Simulation summary

When GePb2Sn in P-4m2, no. 115 (ε_[110] = -1%, uniaxial) is calculated with r2SCAN, the density of electronic states g(E) within roughly 0.2 eV on either side of the Fermi level is 0.171 states/eV per atom, the average vF is 6.643 10⁵ m/s, the elastic strain energy is 0.316 meV/atom and the σ_uniaxial (tensile > 0) is -0.286 GPa.
We ran PBEsol on C15 Mo2Zr in Fd-3m, no. 227 and found that its density of electronic states g(E) within roughly 0.2 eV on either side of the Fermi level is 0.546 states/eV per atom.
We ran r2SCAN+D3(BJ) on CTeZn3 in Pmmm, no. 47 (pressurized to 8 GPa) and found that its density of electronic states g(E) within roughly 0.2 eV on either side of the Fermi level is 0.196 states/eV per atom.
When Co3RuSi4 in R3, no. 146 is calculated with LDA, the density of electronic states g(E) within roughly 0.2 eV on either side of the Fermi level is 0.733 states/eV per atom and the largest local magnetic moment (spin contribution) is 0.000 Bohr magnetons.
We ran r2SCAN+D3(BJ)-ATM on SSnTe in P21/m, no. 11 (+2% equibiaxial strain in (010)) and found that its density of electronic states g(E) within roughly 0.2 eV on either side of the Fermi level is 0.221 states/eV per atom.
We ran r2SCAN on AsNbPTa in Imm2, no. 44 ((100) in-plane biaxial strain of +1%, no out-of-plane cell relaxation) (remark: doubtful: the k-mesh, or the interpolation on it, may be too coarse) and found that its density of electronic states g(E) within roughly 0.2 eV on either side of the Fermi level is 0.139 states/eV per atom.
We ran GFN1-xTB (tight binding) on SnGe7 in Cm (-2% biaxial strain in the (001) plane) and found that its density of electronic states g(E) within roughly 0.2 eV on either side of the Fermi level is 0.052 states/eV per atom, its elastic strain energy is 7.176 meV/atom and its mean in-plane normal stress in the tension-positive convention is -2.191 GPa.
We ran MS2 on N2NbTi in P-6m2, no. 187 and found that its density of electronic states g(E) within roughly 0.2 eV on either side of the Fermi level is 0.606 states/eV per atom and its average vF is 2.453 10⁵ m/s.
We ran WC on Ge2HfSi2Ti in C2, no. 5 (+1.2% equibiaxial strain in (001)) and found that its density of electronic states g(E) within roughly 0.2 eV on either side of the Fermi level is 0.340 states/eV per atom.
When Ta5NbC3 in Cm (-1% biaxial strain in the (100) plane) is calculated with optB88-vdW, the density of electronic states g(E) within roughly 0.2 eV on either side of the Fermi level is 0.247 states/eV per atom.
We ran LAK on AuCu3Sn4 in P2/m, no. 10 and found that its density of electronic states g(E) within roughly 0.2 eV on either side of the Fermi level is 0.286 states/eV per atom.
When AsBIn4Sb4 in R-3m, no. 166 is calculated with PBEsol, the density of electronic states g(E) within roughly 0.2 eV on either side of the Fermi level is 0.507 states/eV per atom.